DFT results

| compound | space group | functional | La 5d electron count per atom (filled states) | EF-referenced center of mass of the occupied La 5d partial DOS [eV] | La 4f electron count per atom (filled states) | EF-referenced center of mass of the occupied La 4f partial DOS [eV] | Ag 4d electron count per atom (filled states) | EF-referenced center of mass of the occupied Ag 4d partial DOS [eV] |
|---|---|---|---|---|---|---|---|---|
| La2AgAuGe2 | P-6m2 | DFT (r2SCAN) | 2.0 | -2.79 | 0.2 | -1.95 | 9.7 | -5.55 |